Computed values

first-order quasi-harmonic phonons in HSE06 (with r²SCAN's k-mesh correction) run on Cu3Ga [P63/mmc] finished: HSE06 share of the thermal expansion from γ > 0 modes offset by γ < 0 modes at 300 K = 0.00 %
first-order quasi-harmonic phonons in HSE06 (with r²SCAN's k-mesh correction) run on Ba₃SiO₅ [I4/mcm] finished: HSE06 share of the thermal expansion from γ > 0 modes offset by γ < 0 modes at 300 K = 0.00 %